Simulation summary

SrMgS$_{2}$ (strontium magnesium sulfide) [R$\bar{3}$m, rhombohedral], +2% strain applied along the [11$\bar{2}$0] axis by PET-MAD-S 1.6 (machine-learned potential) → lowest zone-center optical phonon frequency (negative if imaginary) 128.4 cm-1